With PBEsol ΔSCF on r2SCAN+rVV10 geometries, we obtain for a surface O atom (bonded to H and Si, and to Hf of the adsorbate; 0.1 Å above the adsorbate-free surface's top heavy atom; one of 2 alike) beside intact adsorbed HfF4 on hydroxylated α-cristobalite SiO₂(101) (single silanols, 4.9 OH/nm²) (adsorbed at a surface density of 0.61 × 10¹⁴ per cm²) (remark: its lab check passed, but had no case like this) an O 1s binding energy (referenced to the vacuum level of the adsorbate-free surface, calibrated to one measured line) of 539.60 eV and an O 1s core-level shift with respect to the substrate line of 1.66 eV.